a-InGaZnO (In:Ga:Zn = 3:1:2), In atom (bonded to 5 O at 2.08 to 2.29 Å), pristine structure from quench run 1 by LAK on r2SCAN geometries (remark: such values missed their lab check, which had only other elements; a learned potential made the glass) → C_Q(¹¹⁵In) 246 MHz
a-InGaZnO (In:Ga:Zn = 10:1:1), In atom (with a share of the trapped electrons; neighbours O at 2.16, 2.23, 2.33 and 2.55 Å; nearest metal In at 3.20 Å; 3.32 Å from the defect) at interstitial H (charge -1; as a hydroxyl; nearest metals In at 2.5 Å, In at 2.8 Å, In at 2.8 Å, Ga at 2.8 Å and Zn at 2.9 Å) by LAK on r2SCAN geometries (remark: such values missed their lab check, which had only other elements; a learned potential made the glass; it may ionize in a larger cell; metals trap two of the electrons, and in HSE06 such forms are almost never as stable as charge +1; includes a lasting rearrangement of the glass) → C_Q(¹¹⁵In) -306 MHz, asymmetry parameter η of the electric field gradient tensor 0.50
amorphous InGaZnO4, In atom (bonded to 6 O; 2.80 Å from the defect) at interstitial H (charge -1; as a hydroxyl; nearest metals Ga at 2.7 Å, In at 2.8 Å, In at 2.8 Å, Zn at 2.9 Å and In at 2.9 Å) by LAK on r2SCAN geometries (remark: such values missed their lab check, which had only other elements; a learned potential made the glass; it may ionize in a larger cell; metals trap two of the electrons, and in HSE06 such forms are almost never as stable as charge +1) → C_Q(¹¹⁵In) 151 MHz
a-InZnO (In:Zn = 1:1), In atom (bonded to 6 O; 2.51 Å from the defect) at interstitial H (charge -1; as a hydroxyl; nearest metals Zn at 2.4 Å, Zn at 2.5 Å, In at 2.5 Å, In at 2.6 Å and In at 2.7 Å) by LAK on r2SCAN geometries (remark: such values missed their lab check, which had only other elements; a learned potential made the glass; it may ionize in a larger cell; metals trap two of the electrons, and in HSE06 such forms are almost never as stable as charge +1; includes a lasting rearrangement of the glass) → C_Q(¹¹⁵In) 201 MHz